Calculated properties

Task: estimate the r2SCAN+rVV10 result for Rb3Ag2CaCl9 in P-3m1.
Answer: nearest neighbours (Ag–Cl) 2.52 Å, nearest neighbours (Ca–Cl) 2.65 Å and nearest neighbours (Rb–Cl) 3.61 Å

Q: What does r²SCAN give for La2Zn3Ga4Sn in P-4m2, No. 115?
A: The nearest neighbours (Zn–Ga) is 2.43 Å, the nearest neighbours (Ga–Sn) is 2.71 Å and the nearest neighbours (La–Ga) is 3.33 Å.